Simulation summary

Au$_4$Ge$_3$P$_5$ in Pc, (1 0 0)-oriented surface by RPBE → E$_{ads}$(H) from RPBE -0.32 eV, E$_{ads}$(Cl) from RPBE -0.99 eV, hydrogen adsorption energy minus chlorine adsorption energy calculated with the RPBE functional 0.67 eV
Ta$_8$Nb$_8$PbSe$_7$ in P4mm, (0 0 1)-oriented surface, slab: large by RPBE (remark: relaxed again to a c axis 27% longer than its try's) → E$_{ads}$(H) from RPBE 0.36 eV, E$_{ads}$(N) from RPBE -0.58 eV, hydrogen adsorption energy minus nitrogen adsorption energy calculated with the RPBE functional 0.94 eV
TaCoNi$_2$ in Amm2, (1 0 0)-oriented surface by RPBE → E$_{ads}$(H) from RPBE -0.77 eV, E$_{ads}$(N) from RPBE -0.75 eV, hydrogen adsorption energy minus nitrogen adsorption energy calculated with the RPBE functional -0.02 eV
Cu$_{28}$SiO$_4$ in P$\bar{4}$3m, (1 0 0)-oriented surface, slab: large by RPBE (remark: relaxed again to a volume 8% larger than its try's) → E$_{ads}$(H) from RPBE -0.06 eV, E$_{ads}$(Cl) from RPBE -0.98 eV, hydrogen adsorption energy minus chlorine adsorption energy calculated with the RPBE functional 0.91 eV